Computed values

H3PO4-induced splitting of Si(OSiH3)(OH)2-OSiH3 (SiO2 model cluster) at its Si–O bond under aqueous conditions, 3 additional explicit H₂O, etchant at 1 mol L⁻¹, alternative pathway (associative) rather than the lowest found; ωB97M-V/SMD//B3LYP-D4 (remark: this method missed its lab check); Gibbs free energy barrier at 25 °C (largest rise from the reactants or any preceding minimum): 84.4 kJ/mol
the aqueous cleavage of the Si-Si bond of SiH2-SiH2 in the ring SiH2(SiH2)3 (a cluster model of amorphous silicon) by water, 3 further explicit waters, in pure water, direct path with no adduct; ωB97M-V/SMD//B3LYP-D4 (remark: this method missed its lab check); Gibbs free energy barrier at 25 °C (largest rise from the reactants or any preceding minimum): 89.1 kJ/mol; log10(k_Eyring/s⁻¹) per bond at 25 °C in pure water: -2.8
oxidation of the Ge–Ge bond in the germanium cluster model GeH(GeH3)F–GeH3 by peracetic acid in aqueous solution, reactants plus 3 explicit H2O, etchant conc. 1 M, multistep oxidative route; ωB97M-V/C-PCM//B3LYP-D4 (remark: this method missed its lab check; ωB97M-V's barriers for Ge and SiGe are far above those from measured etch rates); Gibbs free energy barrier at 25 °C (largest rise from the reactants or any preceding minimum): 139.0 kJ/mol; log10 of the reaction rate per bond in 1/s from the Eyring equation at 25 °C with 1 M etchant: -11.6
HF-induced splitting of Ga(OH)2(H2O)-PH2 (GaP model cluster) at its Ga–P bond under aqueous conditions, 1 further explicit water, etchant at 1 mol/L, a path on which the metal first binds the new group; LC-ωPBE-D3(BJ)/SMD//B3LYP-D4 (remark: this method missed its lab check; the metal has fewer neighbors than in many solids, so may react far more easily than its film; the metal may hold too few waters; ωB97M-V's barriers on metals are below measured ones); Gibbs free energy barrier at 25 °C (largest rise from the reactants or any preceding minimum): 55.0 kJ/mol; log10 of the reaction rate per bond in 1/s from the Eyring equation at 25 °C with 1 M etchant: 3.2